Formula, System, Method, Remark, Optical permittivity along a, Optical permittivity along b, Optical permittivity along c
"perovskite SrHfO₃:Sc,Ta (1 Sc_Hf + 1 Ta_Hf per 8 f.u.)", "lowest arrangement found, stress-free, space group P-1, pseudocubic axes a ≤ b ≤ c", LDA, the same calculation in PBEsol on the r2SCAN+rVV10 structure missed its lab check, 4.52, 4.55, 4.56
nonstoichiometric perovskite SrTiO₃ missing 1 Sr and 1 O per 4-formula-unit supercell, "lowest arrangement found, stress-free, space group P1, pseudocubic axes a ≤ b ≤ c", GGA-PBEsol, the same calculation in PBEsol on the r2SCAN+rVV10 structure missed its lab check, 5.43, 5.21, 5.01
"TiO₂ (rutile phase, 8-f.u. supercell, 1 Ti replaced with Si)", "stress-free, space group C2/m, the ideal rutile cell's axes a ≤ b", GGA-PBEsol, the same calculation in PBEsol on the r2SCAN+rVV10 structure missed its lab check, 6.61, 6.61, 7.98
"TiO₂ (rutile phase, 8-f.u. supercell, 1 Ti replaced with Ge)", "(110) film at 0% biaxial strain, space group C2/m, the ideal rutile cell's axes a ≤ b", PBEsol on r²SCAN+rVV10 geometries, this method missed its lab check; for one orientation of the dopants, 6.88, 6.88, 8.20